Simulation summary

We ran DFT-PBEsol on Zn5HgS6 (space group P3m1) and found that its me* is 0.15 m_0.
We ran DFT-r2SCAN on fluorite-type SnO2 (space group Fm-3m) (on the lattice of ZrO2) and found that its me* is 0.14 m_0. In experiments on unstrained SnO2 (P42/mnm), the electron mass is 0.3 m_e (density-of-states).
We ran DFT-PBEsol on TiZr2Pb3O9 (space group Pm) and found that its me* is 0.33 m_0.
When Zn4SiS6 (space group Cc) is calculated with AM05, the me* is 0.24 m_0.